Simulation summary

Within r2SCAN, ScCuSi (P-62m) is found to have a phonon-limited resistivity at 300 K along the best direction in r2SCAN of 17.70 μΩ cm and a product of density and phonon-limited resistivity at 300 K of 142.6 μΩ cm g/cm³.
LuBiO2 (R-3m, No. 166) was studied in r2SCAN, where its volume equals 18 Å³ per atom.
Within phonons alone in r2SCAN, at 300 K, Zr2Zn (I4/mmm) is found to have a mean free path of electrons at 300 K in r2SCAN of 2.5 nm.
NdCo2AsN (Cmcm, No. 63) was studied in r2SCAN, where its density equals 8.28 g/cm³, its energy above competing phases equals -11 meV/atom and its states at Fermi level equals 0.52 per eV per atom.
Within r2SCAN, MgZr4N5 (I4/m) is found to have a resistivity at 300 K of a square wire 8 nm wide in r2SCAN, with any correction for spin-orbit coupling of 18.4 μΩ cm, a Drude lifetime of the electrons at 300 K in r2SCAN, with any correction for spin-orbit coupling of 7.6 fs, a phonon-limited resistivity at 77 K by Ziman's formula of 1.46 μΩ cm, a plasma energy in r2SCAN, with any correction for spin-orbit coupling of 5.86 eV, a rise of the phonon-limited resistivity with temperature at 300 K in r2SCAN, with any correction for spin-orbit coupling of 0.446 % per K and a ratio of the highest to the lowest resistivity by direction in r2SCAN, with any correction for spin-orbit coupling of 1.97.
Within G0W0@r2SCAN, with spin-orbit coupling where it matters, at 300 K, Ag2InGaSe4 (I-4, No. 82) is found to have a density-of-states mass of the electrons by G0W0 of 0.11 mₑ.
AlSb (F-43m) was studied in r2SCAN+rVV10, where its lattice thermal conductivity along a at 300 K by the Boltzmann equation in r2SCAN equals 56.30 W/(m K), its lattice thermal conductivity along b at 300 K by the Boltzmann equation in r2SCAN equals 56.30 W/(m K), its lattice thermal conductivity along c at 300 K by the Boltzmann equation in r2SCAN equals 56.30 W/(m K), its free path beyond which half of the heat is carried at 300 K by the Boltzmann equation in r2SCAN equals 322.8 nm, its mean lattice thermal conductivity with one isotope of each element at 300 K by the Boltzmann equation in r2SCAN equals 58.70 W/(m K) and its share of the heat-carrying phonons' scattering that is by four-phonon collisions at 300 K by the Boltzmann equation in r2SCAN equals 21.2 %. When AlSb (F-43m) is measured, the thermal conductivity is 0.6 W/(cm K), or 60 W/(m K) (298 K, lattice part) and the thermal conductivity is 60 W/(m K) (sphalerite, 300 K).
Within strained cells' levels (r2SCAN, without spin-orbit coupling), ordered CdTe0.25Se0.75 (I-42m, No. 121) (temperature: 300, bands: hse06, carriers: electrons, doping: 19) is found to have an electrons' deformation potential of 4.2 eV.
Within Boltzmann equation in r2SCAN, ordered Hg0.8Cd0.2Se (I-4m2, No. 119) is found to have a mean width of the phonons, as a share of their frequency, in r2SCAN at 300 K of 9.7 %.
La3BiO7 (Cmcm) was studied in HSE06, where its complexity factor of the electrons in HSE06 equals 0.9, its electron mass in HSE06, in the lightest direction equals 0.67 mₑ, its electron mass in HSE06, in the heaviest direction equals 0.85 mₑ, its least vertical distance from the electrons' band to the next, near its edge, in HSE06 equals 1.19 eV, its assured complexity factor of the electrons in HSE06 equals 0.9 and its assured density-of-states mass of the electrons in HSE06 equals 0.74 mₑ.
Within HSE06, BaHgSnS4 (Ama2, No. 40) is found to have a formation energy of -1.0 eV per atom.
SrCaSn (Pnma, No. 62) was studied in HSE06, where its calculated least direct gap equals 0.65 eV.
Within r2SCAN, β-PbO2 is found to have a free path beyond which half of the heat is carried at 300 K by the Boltzmann equation in r2SCAN of 28.3 nm and a share of the heat-carrying phonons' scattering that is by four-phonon collisions at 300 K by the Boltzmann equation in r2SCAN of 11.0 %.
SrLa3MgAlO8 (Amm2, No. 38) was studied in HSE06, where its calculated band gap equals 4.2 eV.
Within r2SCAN, the (010) Li6Y(BO3)3 surface (P2_1/c, No. 14) is found to have an ionization energy of 5.3 eV.
Sc2Se3 (Pnma) was studied in r2SCAN+rVV10, where its magnetic moment equals 0.0 μB per atom.
Within r2SCAN, Mg2CdZnSe4 (I-4, No. 82) is found to have a volume of 26 Å³ per atom.
The (100) surface of AlTi2O5 (Cmcm) was studied in r2SCAN, where its surface energy equals 1.1 J/m².
Within evGW0 from r2SCAN, HgIn4As4Se (R3m, No. 160) is found to have a least direct gap by evGW0 of 0.36 eV.
Within r2SCAN, with independent particles, Hf5Pb2 (Cmcm) is found to have a film's extinction coefficient k at 365 nm of 2.16 and a film's refractive index n at 365 nm of 2.69.
Within r2SCAN, Cd2Ge2AsP3 (C2, No. 5) is found to have a calculated band gap of 0.9 eV.
Within r2SCAN+rVV10, harmonic, NOCl (P2_1/c, No. 14) is found to have a lowest optical phonon at Γ (negative if imaginary) by r2SCAN of 43 cm⁻¹, a highest phonon at Γ without the LO shift by r2SCAN of 2036 cm⁻¹, a lowest phonon among the waves that double the cell (negative if imaginary) by r2SCAN of 28 cm⁻¹, a most imaginary phonon (negative, or 0 if there is none) by r2SCAN of 0 cm⁻¹, a top of the phonon spectrum by r2SCAN of 2049 cm⁻¹ and a mean phonon frequency by r2SCAN of 386 cm⁻¹.
MgCdSeS (P3m1, No. 156) was studied in phonons at Γ and the response to a field (r2SCAN+rVV10), where its static permittivity, as AMSET was given it equals 7.8 and its polar phonon's effective energy equals 36 meV.
PbSbO2Cl (Cmcm) was studied in r2SCAN+rVV10, where its density equals 7.10 g/cm³, its energy above competing phases equals -66 meV/atom and its cohesive energy equals 4.09 eV/atom. Experiment gives it a density of 7.05 g/cm³ (nadorite, single crystal, X-ray density).